{"compound": "Sc2PdB6 (scandium palladium boride)", "space_group": "Pbam", "method": "r²SCAN", "Re(ε) at 633 nm": 6.3, "imaginary relative permittivity (2nk) at 633 nm": 15}
{"compound": "AgPtSe4", "space_group": "Imma", "method": "r2SCAN+rVV10", "unscreened intraband plasma energy [eV]": 1.89, "lowest bare plasma energy over all polarisations [eV]": 0.74, "energy of the lowest-lying plasmon [eV]": 18.02, "absorptance averaged over the solar spectrum in the opaque limit [%]": 60, "light transmittance τ_v of a 10 nm layer [%]": 26, "spectral width of the indefinite-permittivity range [eV]": 0.31}
{"compound": "CsLi2(SH)3", "space_group": "P21/m", "method": "r²SCAN", "effective mass of electrons along the ab-plane normal [m0]": 0.71, "m_e* along a [m0]": 0.78, "conduction-band effective mass along b [m0]": 0.97}
{"compound": "NiRuIr intermetallic", "space_group": "Imm2", "method": "r²SCAN", "mean atoms-in-molecules (AIM) charge on Ni [e]": 0.15, "mean atoms-in-molecules (AIM) charge on Ru [e]": 0.19, "mean atoms-in-molecules (AIM) charge on Ir [e]": -0.34}
{"compound": "GeS", "space_group": "P63mc", "method": "r2SCAN+rVV10 shifted to the HSE06 gap", "refractive index perpendicular to the c axis at 589 nm": 3.16, "index of refraction for c-polarized light (589 nm)": 3.08, "experiment": "GeS (Pnma): refractive index = 3.267 (at 589 nm)"}
{"compound": "La2Ge2Bi", "space_group": "Cmmm", "method": "r2SCAN+rVV10", "unscreened intraband plasma energy [eV]": 3.76, "lowest bare plasma energy over all polarisations [eV]": 2.74, "energy of the lowest-lying plasmon [eV]": 13.64, "absorptance averaged over the solar spectrum in the opaque limit [%]": 46, "light transmittance τ_v of a 10 nm layer [%]": 23, "spectral width of the indefinite-permittivity range [eV]": 0.00}
{"compound": "Y2Ru3Ga intermetallic", "space_group": "R-3m", "method": "r²SCAN", "saturation magnetic polarisation J_s [T]": 0.22, "spin polarization at E_F [%]": 15}
{"compound": "AgGaSn2", "space_group": "P4/mmm", "method": "r²SCAN", "bulk modulus B [GPa]": 58}
{"compound": "Y4AsTeSe2", "space_group": "P2/m", "method": "r2SCAN+rVV10", "ΔE_f [eV/atom]": -1.89}
{"compound": "K4BeBi2 intermetallic", "space_group": "R-3m", "method": "r2SCAN+rVV10", "calculated band-gap energy [eV]": 0.95}
{"compound": "C21H15N3O", "space_group": "P-1", "method": "r2SCAN + SOC", "spin-splitting energy ΔE (VB) [meV]": 0.00, "valence-band spin-splitting coefficient α [eV Å]": 0.00, "spin-splitting energy ΔE (CB) [meV]": 0.00, "spin-splitting coefficient α_CB [eV Å]": 0.00}
{"compound": "Fe5CoPt2 intermetallic", "space_group": "I4/mmm", "method": "r²SCAN", "unscreened intraband plasma energy [eV]": 6.10, "lowest bare plasma energy over all polarisations [eV]": 5.99, "LSPR quality factor −ε′/ε″ (λ = 633 nm)": 0.26, "absorptance averaged over the solar spectrum in the opaque limit [%]": 35, "light transmittance τ_v of a 10 nm layer [%]": 24, "spectral width of the indefinite-permittivity range [eV]": 0.00}
{"compound": "Sc2Pd3Al9 intermetallic", "space_group": "C2/c", "method": "r²SCAN", "mean atoms-in-molecules (AIM) charge on Sc [e]": 1.39, "mean atoms-in-molecules (AIM) charge on Pd [e]": -3.80, "mean atoms-in-molecules (AIM) charge on Al [e]": 0.96}
{"compound": "CaSb2F12", "space_group": "P-1", "method": "HSE06", "calculated band-gap energy [eV]": 7.47}
{"compound": "PbUBr6 (lead uranium bromide)", "space_group": "C2/c", "method": "r2SCAN+rVV10", "mean Bader basin volume V_Bader of Pb [Å3]": 25.1, "mean Bader basin volume V_Bader of U [Å3]": 20.0, "mean Bader basin volume V_Bader of Br [Å3]": 40.5}
{"compound": "MnPdPtO6 (manganese palladium platinum oxide)", "space_group": "P-31c", "method": "r²SCAN", "mean atomic volume [Å³ per atom]": 10.0}
{"compound": "Ca4CmO(BO3)3", "space_group": "Cm", "method": "r²SCAN", "mean atomic volume [Å³ per atom]": 12.7}
{"compound": "YPdPtAl", "space_group": "P63mc", "method": "r²SCAN", "mean atomic volume [Å³ per atom]": 18.7}
{"compound": "Hf3Cu2Ga4 intermetallic", "space_group": "Cm", "method": "r²SCAN", "5d-projected electron count per Hf site in the occupied bands": 3.1, "mean energy of the filled hafnium 5d states measured from the Fermi level [eV]": -2.25, "3d-projected electron count per Cu site in the occupied bands": 9.6, "mean energy of the filled copper 3d states measured from the Fermi level [eV]": -3.58, "4s-projected electron count per Ga site in the occupied bands": 1.0, "mean energy of the filled gallium 4s states measured from the Fermi level [eV]": -7.31}
{"compound": "BiMnSbO6", "space_group": "P42nm", "method": "r2SCAN+U", "ΔE_f [eV/atom]": -1.54}
{"compound": "K2ICl", "space_group": "R-3m", "method": "r2SCAN+rVV10", "electron DOS mass m_de [m0]": 0.40, "effective density of states in the conduction band at 300 K [per cm³]": 6.4e+18, "energy distance from the lowest conduction band to the next [eV]": 1.79, "hole effective mass m_p* [m0]": 2.6, "hole DOS effective mass [m0]": 5.4, "hole effective density of states (Nv) at 300 K [per cm³]": 3.1e+20}
{"compound": "KLiNp2Br8 (potassium lithium neptunium bromide)", "space_group": "P-1", "method": "r2SCAN+rVV10 shifted to the HSE06 gap", "threshold energy for direct absorption of 1 per micrometer [eV]": 3.29, "calculated onset–gap separation (E_onset − E_gap) [eV]": 0.11, "threshold energy for direct absorption of 10 per micrometer [eV]": 3.66, "direct absorption coefficient at 589 nm [per μm]": 0.00, "limiting efficiency of a 0.5-micrometre-thick solar cell based on the direct absorption spectrum [%]": 2.2}
{"compound": "MnRh2Ir5 intermetallic", "space_group": "I4/mmm", "method": "r²SCAN", "worst-axis resistivity scaling figure of merit ρ_0 × λ [×10⁻¹⁶ Ω m²]": 10.6, "transport spin polarization P_t [%]": 18}
{"compound": "β-NaFeO2-type LiInSe2", "method": "r2SCAN+rVV10", "electron effective mass along [001] [m0]": 0.24, "conduction-band effective mass along b [m0]": 0.26, "m_e* along a [m0]": 0.31}
{"compound": "Ba3Pd2Zn4", "space_group": "C2/m", "method": "r²SCAN", "mean atoms-in-molecules (AIM) charge on Ba [e]": 1.20, "mean atoms-in-molecules (AIM) charge on Pd [e]": -1.09, "mean atoms-in-molecules (AIM) charge on Zn [e]": -0.35}
{"compound": "LaPd12 intermetallic", "space_group": "I4/mmm", "method": "r²SCAN", "bare plasma frequency ω_pl [eV]": 3.19, "Fermi-surface rms average of v_F [×10⁵ m/s]": 2.18, "λ × ρ_0 [×10⁻¹⁶ Ω m²]": 12.6, "minimum plasma frequency [eV]": 2.86, "maximum Drude plasma frequency [eV]": 3.76, "ρ_0λ along the best axis [×10⁻¹⁶ Ω m²]": 9.44}
{"compound": "Li2Ca3Br8 (lithium calcium bromide)", "space_group": "Cmce", "method": "r2SCAN+rVV10", "ΔE_f [eV/atom]": -2.10}
{"compound": "SmRu4B4 (samarium ruthenium boride)", "space_group": "I41/acd", "method": "r²SCAN", "mean Bader basin volume V_Bader of Sm [Å3]": 15.4, "mean Bader basin volume V_Bader of Ru [Å3]": 14.6, "mean Bader basin volume V_Bader of B [Å3]": 7.9}
{"compound": "Eu6Mg7H26 (europium magnesium hydride)", "space_group": "C2/m", "method": "r²SCAN", "closest Mg–H contact distance [Å]": 1.87, "closest Eu–H contact distance [Å]": 2.36}
{"compound": "La3Al2VO9", "space_group": "C2/m", "method": "r2SCAN+U shifted to the HSE06 gap", "refractive index in the long-wavelength limit": 2.08, "ε_inf": 4.34, "optical constant n at 589 nm": 2.13, "long-wavelength Δn": 0.035, "birefringence value (Δn) at λ = 589 nm": 0.038, "threshold energy for direct absorption of 1 per micrometer [eV]": 3.72}
{"compound": "Sc2Se (scandium selenide)", "space_group": "C2/m", "method": "r²SCAN", "ratio of absorption cross-section to particle volume for a small sphere suspended in water at wavelengths of 400 to 700 nm [μm²/μm³]": 18, "ratio of absorption cross-section to particle volume for a small sphere suspended in water at wavelengths of 700 to 1350 nm [μm²/μm³]": 7.8}
{"compound": "Tl2TaCl6 (thallium tantalum chloride)", "space_group": "C2/m", "method": "r2SCAN+rVV10", "ΔE to next VB (same spin) [eV]": 2.82}